First-principles data

## epsilon-H2Hf, Mn as a dilute alloying solute
DFT (r2SCAN) results
remark: it replaces Hf; with a chemical potential of -0.38 eV for the replaced atom
heat of solution from its element: 1.08 eV

## SrC2O2N2 (R3c), S on N's site, site 18b at 0.02 0.12 0.64, in equilibrium with the phases into which the crystal would decompose
r2SCAN with HSE06 band edges results
formation energy with Fermi level in mid gap: 3.23 eV

## (001) BaO3Pu surface (Pnma, #62), outermost layer 2 O, subsurface O
DFT (r2SCAN) results
moment within spheres of topmost atoms (Pu): 3.35 μB

## La4IrSe2S (P2/m), (001) surface, ending in half a plane of Se over La
r2SCAN+rVV10 results
work function: 4.38 eV

## (100) Bi2SbTe3Y6 surface (C2/m, #12), outermost layer Y2BiTe, subsurface Y2SbTe
r2SCAN+rVV10 results
outer atoms move out from slab middle (Y): -0.20 Å
outer atoms move out from slab middle (Bi): 0.29 Å
outer atoms move out from slab middle (Te): 0.14 Å

## CdPtGeO5 (C2/c), Cd vacancy
r2SCAN with HSE06 band edges results
remark: further charges may be stable
unpaired electrons (charge -1): 1
unpaired electrons (charge -2): 0.00

## thortveitite-type Ge2O7Sc2 (C2/m, #12), hydrogen interstitial (H_i)
DD-RSH-CAM results
remark: The perfect crystal gains by a distortion that a defect or a carrier set off in another calculation, so it is probably unstable at 0 K, and these numbers are for the undistorted form
transition level above valence band (+1/-1): 5.84 eV
transition level below conduction band (+1/-1): 2.20 eV

## (0001) ordered Ba0.5Sr0.5ZnSn surface (P-3m1, #164), outermost layer half a layer of Ba, subsurface ZnSn
DFT (r2SCAN) results
work function: 1.28 eV

## (10-14) CsS2Sm surface (R-3m, #166), outermost layer S, subsurface CsSm
r2SCAN+rVV10 results
remark: 4f levels left out
filled surface states above valence top: 0.18 eV
tensile surface stress averaged over directions: 0.5 N/m

## AgScSe2 (P-3m1, #164), arsenic-for-selenium substitution (AsSe)
r2SCAN with HSE06 band edges results
transition level above valence band (0/-1): 0.21 eV
transition level below conduction band (0/-1): 1.31 eV

## Cu2Hg0.5Fe0.5GeS4 (I-42m, #121), chemically disordered alloy
DFT (r2SCAN) results
mixing energy: 3.4 meV/atom
interaction parameter: 0.107 eV per shared site
net spin moment: 0.00 μB/atom
density: 4.95 g/cm³
volume above Vegard's law: -0.1 %

## (100) Mg8Pd2Zn surface (C2/m, #12), outermost layer half a layer of Zn, subsurface Mg
DFT (r2SCAN) results
tensile surface stress averaged over directions: 0.2 N/m

## (100) Ga3Rh4Ti surface (P4/mmm, #123), outermost layer TiRh2Ga, subsurface Rh2Ga2
DFT (r2SCAN) results
work function: 4.71 eV

## InF (Pbcm)
r2SCAN+rVV10 results
theoretical layer band gap: 1.92 eV
theoretical layer least direct gap: 2.18 eV

## (110) CuInSSe surface (Cc, #9), outermost layer Cu, subsurface S, from the bulk band edges
hybrid DFT (HSE06) results
ionization energy: 5.74 eV

## LiO5TeV (P212121, #19), fluorine-for-oxygen substitution (F_O), lattice site 4a (0.18 0.68 0.08), growth environment most favourable for its incorporation
r2SCAN with HSE06 band edges results
remark: further charges may be stable
formation energy with Fermi level at valence band top (charge +1): -1.77 eV

## Hf0.5Zr0.5O2 (Pbca, #61), chemically disordered alloy
DFT (r2SCAN) results
volume: 11.2 Å³/atom

## Sr2LaTa3O11 (Immm), (001) surface, ending in Sr over 2 O, from the bulk band edges
hybrid DFT (HSE06) results
ionization energy: 7.50 eV

## (20-1) Mg5Zn2 surface (C2/c, #15), outermost layer MgZn, subsurface Mg
DFT (r2SCAN) results
work function: 3.73 eV

## ordered Cd0.25Zn0.75Se (P-4m2, #115), hydrogen interstitial (H_i)
hybrid DFT (HSE06) results
transition level above valence band (+1/-1): 1.66 eV
transition level below conduction band (+1/-1): 0.44 eV

## (11-2) C3H6N7NaO2 surface (C2/c, #15), outermost layer H (out of Na2H6), subsurface H2O (out of CH2NO2), N (out of HN2), N, C (out of CN2), CN, 2 N (out of CN2), HN (out of HN2), CHNO2 (out of CH2NO2) and Na2H6, from the bulk band edges
r2SCAN+rVV10 results
ionization energy: 6.81 eV

## (201) cubic La2O3 surface (Ia-3, #206), outermost layer La, subsurface La and 2 O
DFT (r2SCAN) results
filled surface states above valence top: 0.38 eV
empty surface states below conduction bottom: 1.05 eV
tensile surface stress averaged over directions: -0.6 N/m

## Y4GeTe4 (C2/m), Te vacancy, site 4i at 0.4 0 0.6
hybrid DFT (HSE06) results
remark: further charges may be stable
transition level above valence band (+2/+1): 0.14 eV
transition level below conduction band (+2/+1): 0.03 eV
transition level above valence band (+1/0): 0.17 eV
transition level below conduction band (+1/0): 0.00 eV

## α-quartz O2Si (P3221, #154), copper interstitial (Cu_i)
DFT (r2SCAN) results
remark: the host may rearrange around Cu_i(-1)
transition level above valence band (+1/-1): 4.95 eV

## AgCuCdGeSe4 (I-4), N on Se's site, in the growth that favours it most
r2SCAN+rVV10 with HSE06 band edges results
formation energy with Fermi level in mid gap: 2.76 eV

## CuBS0.75Se1.25 (I-42d, #122), chemically disordered alloy
hybrid DFT (HSE06) results
theoretical band gap with spin-orbit coupling: 2.39 eV
theoretical gap bowing: 0.50 eV

## BaLa2O5Pd (P4/mbm, #127), magnesium-for-lanthanum substitution (MgLa), at the defect's most favorable μ limit
r2SCAN with HSE06 band edges results
remark: further charges may be stable
formation energy with Fermi level at valence band top (charge 0): 2.32 eV
formation energy with Fermi level at valence band top (charge -1): 2.99 eV

## (001) NiPZr4 surface (P4/mcc, #124), outermost layer half a layer of NiP, subsurface 4 Zr
DFT (r2SCAN) results
surface energy: 1.83 J/m2

## BaDy2PdO5 (P4/mbm), (100) surface, ending in Dy over 2 O
DFT (r2SCAN) results
surface energy: 1.68 J/m2

## (130) Ru3Sc2Ta surface (Cmmm, #65), outermost layer half a layer of Ru, subsurface Sc2Ta
DFT (r2SCAN) results
work function: 3.71 eV

## Lu2O7Sn2 (Fd-3m, #227), tin antisite on the lutetium site (SnLu), at the defect's most favorable μ limit
r2SCAN with HSE06 band edges results
formation energy with Fermi level at valence band top (charge +1): -1.37 eV
formation energy with Fermi level at valence band top (charge 0): 1.78 eV
formation energy with Fermi level at valence band top (charge -1): 4.59 eV

## monoclinic HfO2 (P21/c, #14), tungsten-for-hafnium substitution complexed with interstitial oxygen (W_Hf–O_i)
hybrid DFT (HSE06) results
remark: W_Hf–O_i(-2) is lower with its parts further apart
net spin moment (charge -2): 2 μB